1. InGa4Al3N8 [Pm], C substituting for N (site 3 of 8), 1 in 16: r2SCAN meta-GGA computed largest spacing between adjacent energy levels near the Fermi level 2.073 eV, computed occupied-unoccupied gap 0.000 eV
2. InGa4P4As [#8], substitutional Si on the Ga site (site 3 of 4), site fraction 1/12: r2SCAN+rVV10 computed largest spacing between adjacent energy levels near the Fermi level 1.530 eV, computed occupied-unoccupied gap 0.000 eV